Computed values

indium gallium zinc oxide InGaZnO4 (P2/m), Mn substituting for Ga, Ga and Zn ordered in rows, charge +2, spin 1, about Cs symmetry, nucleus: Zn with 4 O at 1.95 to 2.12 Å, 3.38 Å from the atom with the most spin, mean of 2 alike
functional: r2SCAN on HSE06 geometries
CQ(⁶⁷Zn): 27.6 MHz
net spin within the atom's Voronoi cell: -0.004 electrons

wurtzite ZnO, Zn vacancy adjacent to Mg substituting for Zn, charge +1, spin 3/2, about Cs symmetry, nucleus: Zn with 4 O at 1.94 to 2.01 Å, 2.01 Å from the atom with the most spin, mean of 2 alike
functional: PBEsol on HSE06 geometries
CQ(⁶⁷Zn): 10.2 MHz
net spin within the atom's Voronoi cell: 0.024 electrons